Computed values

We ran SCAN+rVV10 on InGa4As3NSb (Cm) (remark: doubtful: it includes the strain energy of another functional's geometry) and found that its energy relative to the composition-weighted average of InGa4As4Sb and InGa4N4Sb in their Cm forms is 38.99 meV per atom.